Task: estimate the PET-OMAD-S (machine-learned potential) result for K3AsS4 (I-42m).
Answer: formation energy -0.77 eV/atom

Task: estimate the LDA result for Ag3Cu2NiSn2 (R3m) (remark: doubtful: it includes the strain energy of another functional's geometry).
Answer: formation energy 0.05 eV/atom

Q: What does r2SCAN give for Ta4AlSn (I422)?
A: The lattice constant a is 6.424 Å, the lattice constant c is 5.298 Å, the density is 13.21 g/cm³ and the mean distance to the nearest neighbour is 2.731 Å.

Q: What does LDA give for In4AlN2As3 (Cm)?
A: The density of states within about 0.2 eV of the Fermi level is 0.098 states/eV per atom.

Q: What does r2SCAN give for Ge6Se5Te (C2/m) (+1.5% uniaxial deformation along [100])?
A: The longest distance from Se to its first shell of neighbours is 3.256 Å and the mean transverse strain is -0.413 %.

Q: What does HSE06 give for BaSrHgGe (P42/mmc)?
A: The calculated band gap is 0.00 eV.

Task: estimate the HSE06 result for BTe (Fmm2) (remark: doubtful).
Answer: hole mass (harmonic mean over directions) 0.280 m_e

Task: estimate the r2SCAN result for Fr2KI3 (P-3m1) (P-3m1 order with 33% unlike pairs).
Answer: volume 56.0 Å³/atom